Calculated properties

formula & system & theory & remark & result \\
\hline
Ir(C$_{2}$H$_{5}$)(CO)$_{3}$* → Ir(C$_{2}$H$_{4}$)(CO)$_{3}$* + H* on Ir(111) & - & harmonic transition-state theory on RPBE//rev-vdW-DF2 & a ligand is bound by another atom than usual; only an estimate, as no saddle converged; further bonds break past the saddle & base-10 logarithm of the forward reaction rate constant in s⁻¹ at 200 °C 7.4; base-10 logarithm of the forward reaction rate constant in s⁻¹ at 300 °C 8.3; base-10 logarithm of the forward reaction rate constant in s⁻¹ at 400 °C 8.9; log10 of the reverse rate constant in s⁻¹ at 300 °C, per site at unit coverages 6.1 \\
Al(acac)Cl* dissociation to AlCl* and acac* on Al/Co-terminated CoAl(110) & acac: acetylacetonate & harmonic transition-state theory on RPBE//rev-vdW-DF2 & the program warned about an electronic state; DFT didn't follow the whole path & base-10 logarithm of the forward reaction rate constant in s⁻¹ at 200 °C 4.4; base-10 logarithm of the forward reaction rate constant in s⁻¹ at 300 °C 6.0; base-10 logarithm of the forward reaction rate constant in s⁻¹ at 400 °C 7.1 \\
reaction Mo(Cp)* + O* → Mo(cyclo[CCHCHCHCH])* + OH* on Mo(110) & - & harmonic transition-state theory on RPBE//rev-vdW-DF2 & the barrier may be far too high, as the path may not begin at the reactant's lowest pose & lg(k$_{f}$/s⁻¹) at 200 °C, site-normalised, unit coverages -2.0; lg(k$_{f}$/s⁻¹) at 300 °C, site-normalised, unit coverages 0.7; lg(k$_{f}$/s⁻¹) at 400 °C, site-normalised, unit coverages 2.5; log10 of the reverse rate constant in s⁻¹ at 300 °C, per site at unit coverages 7.8 \\
reaction Ru(Me-amd)* + O* → Ru* + CH3NC(CH3)(O)NCH3* on Ru(0001) & Me-amd: N,N'-dimethylacetamidinate & harmonic transition-state theory on optB88-vdW//rev-vdW-DF2 & the same calculation in rev-vdW-DF2 missed its lab check on barriers; the saddle is only one stage's, and another may be higher; DFT didn't follow the whole path & lg(k$_{f}$/s⁻¹) at 200 °C, site-normalised, unit coverages -13.3; lg(k$_{f}$/s⁻¹) at 300 °C, site-normalised, unit coverages -8.9; lg(k$_{f}$/s⁻¹) at 400 °C, site-normalised, unit coverages -5.8; log10 of the reverse rate constant in s⁻¹ at 300 °C, per site at unit coverages 1.3 \\
the reaction Al(C2H5)3* → Al(C2H5)2* + C2H5* on Al-terminated θ-CuAl2(001) precovered with 2.2 dmap per nm² & 1.83 nm² cell, dmap: 1-dimethylamino-2-propoxide & harmonic transition-state theory on optB88-vdW//rev-vdW-DF2 & the same calculation in rev-vdW-DF2 missed its lab check on clean surfaces' barriers; the surface itself rearranges; it may split as it lands; the layer rearranges into a higher form than its reference, and a lower one may exist; may be too fast, as any rise to the separated fragments isn't counted & base-10 logarithm of the forward reaction rate constant in s⁻¹ at 200 °C 2.1; base-10 logarithm of the forward reaction rate constant in s⁻¹ at 300 °C 3.8; base-10 logarithm of the forward reaction rate constant in s⁻¹ at 400 °C 4.9 \\
the reaction Ti(CH3)I3* → TiI3* + CH3* on Al-terminated γ-TiAl(110) & - & harmonic transition-state theory on r2SCAN+rVV10//rev-vdW-DF2 & the same calculation in rev-vdW-DF2 missed its lab check on barriers; the energy of spin polarization is rev-vdW-DF2's; the slab's lower magnetic state isn't used & base-10 logarithm of the forward reaction rate constant in s⁻¹ at 200 °C 7.9; base-10 logarithm of the forward reaction rate constant in s⁻¹ at 300 °C 8.9; base-10 logarithm of the forward reaction rate constant in s⁻¹ at 400 °C 9.6; log10 of the reverse rate constant in s⁻¹ at 300 °C, per site at unit coverages 9.5 \\
the reaction SiBrI2* → SiBrI* + I* on Si-terminated C54-TiSi2(111) & - & harmonic transition-state theory on r2SCAN+rVV10//rev-vdW-DF2 & the same calculation in rev-vdW-DF2 missed its lab check on barriers & base-10 logarithm of the forward reaction rate constant in s⁻¹ at 200 °C 11.6; base-10 logarithm of the forward reaction rate constant in s⁻¹ at 300 °C 11.7; base-10 logarithm of the forward reaction rate constant in s⁻¹ at 400 °C 11.8; log10 of the reverse rate constant in s⁻¹ at 300 °C, per site at unit coverages 9.7 \\
reaction Rh(cod)(Cp)* + O* → Rh(cyclo[CH2CH2CHCHCH2CHCHCH])(Cp)* + OH* on Rh(111) precovered with 7.6 O per nm² & 1.57 nm² cell, cod: 1,5-cyclooctadiene & harmonic transition-state theory on RPBE//rev-vdW-DF2 & the layer rearranges into a higher form than its reference, and a lower one may exist; the search may have missed a lower arrangement of the layer; may be too fast, as any rise to the separated fragments isn't counted & lg(k$_{f}$/s⁻¹) at 200 °C, site-normalised, unit coverages 8.4; lg(k$_{f}$/s⁻¹) at 300 °C, site-normalised, unit coverages 9.3; lg(k$_{f}$/s⁻¹) at 400 °C, site-normalised, unit coverages 10.0 \\
the reaction CuCl* + SiH3* → Cu* + SiH3Cl* on Cu(111) & - & harmonic transition-state theory on rev-vdW-DF2 & this method missed its lab check on barriers; the saddle is only one stage's, and another may be higher; DFT didn't follow the whole path & lg(k$_{f}$/s⁻¹) at 200 °C, site-normalised, unit coverages 5.8; lg(k$_{f}$/s⁻¹) at 300 °C, site-normalised, unit coverages 6.8; lg(k$_{f}$/s⁻¹) at 400 °C, site-normalised, unit coverages 7.5; log10 of the reverse rate constant in s⁻¹ at 300 °C, per site at unit coverages 12.2 \\
CH$_{3}$NCH* fragmentation step giving CH$_{3}$N* + CH* on a RhAl(110) slab with an Al/Rh mixed termination & - & harmonic transition-state theory on RPBE//rev-vdW-DF2 & - & base-10 logarithm of the forward reaction rate constant in s⁻¹ at 200 °C -3.8; base-10 logarithm of the forward reaction rate constant in s⁻¹ at 300 °C -0.9; base-10 logarithm of the forward reaction rate constant in s⁻¹ at 400 °C 1.2; log10 of the reverse rate constant in s⁻¹ at 300 °C, per site at unit coverages 3.5 \\